First-principles data

| Crystal | Symmetry | Functional | Density of electronic states g(E) within roughly 0.4 eV on either side of the Fermi level [states/eV per atom] | Maximum phonon frequency at Γ (simulation cell) [1/cm] | Mixing energy relative to LaAlGe and LaPtGe in the I41md structure [meV per atom] |
|---|---|---|---|---|---|
| La$_2$AlPtGe$_2$ | Pc | DFT (PBEsol) | 0.601 | 356.9 | 21.84 |